We ran r2SCAN ΔSCF on r2SCAN+rVV10 geometries on a C atom (in a molecule with no bond to the surface; bonded to H and 2 N) of intact adsorbed imidazole on a-SiO<sub>2</sub> functionalized with OH at 4.1 groups/nm² (coverage 0.69 per nm²) (remark: not checked against measurements; one small patch, and a learned potential made the glass; the surface is metastable, as it has a lower form) and found that its core-level C 1s binding-energy shift (relative to C bonded to H and 2 N in gaseous imidazole) is -0.09 eV, its initial-state part of the C 1s shift (relative to C bonded to H and 2 N in gaseous imidazole) is 0.77 eV and its final-state (screening) part of the C 1s shift (relative to C bonded to H and 2 N in gaseous imidazole) is -0.86 eV. When the removal of one surface atom as W(g) on adsorbate-free W(110) (0.85 nm² cell) is calculated with r2SCAN+rVV10 (remark: not checked against measurements; an upper bound), the removal energy (at the easiest site found, with any ligands taken from the surface) is 10.45 eV.